1. Ga2AsBi (P3m1), +2% uniaxial strain along [1-100]: SevenNet-0 (machine-learned potential) mean atomic volume 28.4 Å3/atom